First-principles data

compound	space group	case	theory	remark	log₁₀(N_vac/N_host) for a trapped I fraction of 0.5 at T = 100 °C	log₁₀(N_vac/N_host) for a trapped I fraction of 0.5 at T = 400 °C	log₁₀(N_vac/N_host) for a trapped I fraction of 0.5 at T = 800 °C
dititanium nitride (Ti2N)	No. 136	one I atom captured by the N monovacancy	r²SCAN+rVV10 on rescaled r²SCAN geometries	not checked against measurements; the lowest interstitial has a host atom off its site, which may take a high barrier to reach; in the undisturbed crystal it would dissolve less, bind to vacancies more strongly and perhaps move faster; the small cell strains the interstitial, raising its energy	-16.8	-9.5	-6.1